formula; space group; case; theory; remark; result
tetragonal Pt4GaSn(101) surface; P4/mmm; 3.4 Å thick film; DFT-PBEsol; -; mean density of states in a window of roughly ±0.2 eV centred on E_F 0.374 states/eV per atom
rhombohedral SrIrZn2; R-3m; -; r²SCAN+rVV10; -; "mean density of states in a window of roughly ±0.2 eV centred on E_F 0.546 states/eV per atom; mean carrier speed at the Fermi energy 4.404 10⁵ m/s"
tetragonal RuAl8; I4/mmm; -; r²SCAN-L; -; mean density of states in a window of roughly ±0.2 eV centred on E_F 0.424 states/eV per atom
ZrPtZn2; F-43m; (110) surface, 6.7 Å film; DFT-PBEsol; -; mean density of states in a window of roughly ±0.2 eV centred on E_F 0.771 states/eV per atom
tetragonal BaAu2InBi(100) surface; I-4m2; 7.0 Å thick film; DFT-HSE06; -; mean density of states in a window of roughly ±0.2 eV centred on E_F 0.432 states/eV per atom
tetragonal Ag2ZnIn(100) surface; I4/mmm; 4.1 Å thick film; DFT (LDA); doubtful; mean density of states in a window of roughly ±0.2 eV centred on E_F 0.457 states/eV per atom
NiAu2; -; (001)-oriented slab, ≈13 Å thick, Au → Pd substitution at the outermost Au sites; DFT (LDA); -; "mean density of states in a window of roughly ±0.2 eV centred on E_F 1.140 states/eV per atom; spin polarisation of the electronic states near the Fermi level -59.75 %; largest local spin magnetic moment μ_spin 0.582 μ_B"
tetragonal Ni2AuSn; I4/mmm; -; DFT-PBEsol; -; "mean density of states in a window of roughly ±0.2 eV centred on E_F 0.566 states/eV per atom; Voigt–Reuss–Hill shear modulus 44.12 GPa; Hill-averaged Young's modulus 122.0 GPa; single-crystal elastic constant C11 194.5 GPa; single-crystal elastic constant C12 164.3 GPa; single-crystal elastic constant C13 157.3 GPa"
tetragonal MgHfZrPd(110) surface; P4mm; 6.9 Å thick film; DFT-HSE06; -; mean density of states in a window of roughly ±0.2 eV centred on E_F 0.666 states/eV per atom
cubic HfIrSn(110) surface; F-43m; 8.9 Å thick film; optB88-vdW; -; mean density of states in a window of roughly ±0.2 eV centred on E_F 0.970 states/eV per atom
Pd3Cu; -; (0001)-oriented slab, ≈9 Å thick, Cu → Zn substitution at the outermost Cu sites; DFT-PBEsol; doubtful; mean density of states in a window of roughly ±0.2 eV centred on E_F 1.044 states/eV per atom
tetragonal Ti2CrZn(110) surface; P4/mmm; 8.7 Å thick film; DFT-HSE06; -; mean density of states in a window of roughly ±0.2 eV centred on E_F 0.852 states/eV per atom
BaSrMgPd; R3m; -; DFT-PBEsol; -; "mean density of states in a window of roughly ±0.2 eV centred on E_F 0.704 states/eV per atom; Voigt–Reuss–Hill shear modulus 5.60 GPa; Hill-averaged Young's modulus 15.32 GPa; single-crystal elastic constant C11 35.32 GPa; single-crystal elastic constant C12 25.99 GPa; single-crystal elastic constant C13 10.40 GPa"
tetragonal MnPt7Si2(100) surface; I4/mmm; 7.9 Å thick film; DFT-r2SCAN; not the ground state; "mean density of states in a window of roughly ±0.2 eV centred on E_F 0.550 states/eV per atom; spin polarisation of the electronic states near the Fermi level -5.87 %; largest local spin magnetic moment μ_spin 4.370 μ_B"
tetragonal YFeSi(100) surface; P4/nmm; 12.0 Å thick film; BEEF-vdW; -; "mean density of states in a window of roughly ±0.2 eV centred on E_F 0.871 states/eV per atom; spin polarisation of the electronic states near the Fermi level -33.27 %; largest local spin magnetic moment μ_spin 1.530 μ_B"
Nb2W3Mo4; P-3m1; (11-20) surface, 8.9 Å film; vdW-DF3-opt2; -; mean density of states in a window of roughly ±0.2 eV centred on E_F 0.746 states/eV per atom
monoclinic Fe3Co2Pt4(001) surface; C2/m; 15.0 Å thick film; BLYP; -; "mean density of states in a window of roughly ±0.2 eV centred on E_F 0.805 states/eV per atom; spin polarisation of the electronic states near the Fermi level -47.02 %; largest local spin magnetic moment μ_spin 3.172 μ_B"
MnCo3B2; Fmm2; (110) surface, 5.4 Å film; DFT-HSE06; -; "mean density of states in a window of roughly ±0.2 eV centred on E_F 0.180 states/eV per atom; spin polarisation of the electronic states near the Fermi level 24.58 %; largest local spin magnetic moment μ_spin 3.902 μ_B"
ilmenite-type cobalt titanate(0001) surface; -; 4.6 Å thick film; DFT-PBEsol; -; "mean density of states in a window of roughly ±0.2 eV centred on E_F 0.445 states/eV per atom; spin polarisation of the electronic states near the Fermi level -100 %; largest local spin magnetic moment μ_spin 2.401 μ_B"
monoclinic La6GeTe3S2(010) surface; C2/m; 19.3 Å thick film; HISS; -; mean density of states in a window of roughly ±0.2 eV centred on E_F 0.384 states/eV per atom
orthorhombic PtAg(010) surface; Pmmn; 4.7 Å thick film; DFT (LDA); -; mean density of states in a window of roughly ±0.2 eV centred on E_F 0.692 states/eV per atom
cubic Al12Si(001) surface; Im-3; 11.4 Å thick film; DFT-PBEsol; -; mean density of states in a window of roughly ±0.2 eV centred on E_F 0.417 states/eV per atom
tetragonal Mg5In2Ga(100) surface; I4/mmm; 6.7 Å thick film; DFT-PBEsol; doubtful; mean density of states in a window of roughly ±0.2 eV centred on E_F 0.516 states/eV per atom
LaPd2GaGe; P4/nmm; -; DFT-HSE06; -; mean density of states in a window of roughly ±0.2 eV centred on E_F 0.524 states/eV per atom
cubic La6NiSn2(111) surface; Fm-3m; 17.6 Å thick film; r²SCAN+rVV10; -; mean density of states in a window of roughly ±0.2 eV centred on E_F 1.057 states/eV per atom
rhombohedral Ba2MgAu(11-20) surface; R3m; 14.2 Å thick film; SCAN+rVV10; -; mean density of states in a window of roughly ±0.2 eV centred on E_F 0.877 states/eV per atom
tetragonal V2Se; P4/nmm; ultrathin sheet, 3-layer stack; r²SCAN+D3(BJ); -; mean density of states in a window of roughly ±0.2 eV centred on E_F 0.753 states/eV per atom
tetragonal Cu8Si(100) surface; I4/mmm; 15.0 Å thick film; DFT (LDA); -; mean density of states in a window of roughly ±0.2 eV centred on E_F 0.286 states/eV per atom
Ba6Au2Al; Fmmm; (100) surface, 11.4 Å film; DFT-HSE06; -; mean density of states in a window of roughly ±0.2 eV centred on E_F 0.792 states/eV per atom
trigonal tin sesquiselenide (Sn2Se3); P-3m1; ultrathin sheet, layer number N = 1; HSE12s; doubtful: the k-mesh, or the interpolation on it, may be too coarse; mean density of states in a window of roughly ±0.2 eV centred on E_F 0.262 states/eV per atom
AgTlO2; R-3m; -; MS-PBEl; -; "mean density of states in a window of roughly ±0.2 eV centred on E_F 0.243 states/eV per atom; mean carrier speed at the Fermi energy 2.323 10⁵ m/s"
HoPdBi; F-43m; (110) surface, 4.7 Å film; DFT-PBEsol; -; "mean density of states in a window of roughly ±0.2 eV centred on E_F 1.627 states/eV per atom; spin polarisation of the electronic states near the Fermi level -67.09 %; largest local spin magnetic moment μ_spin 3.554 μ_B"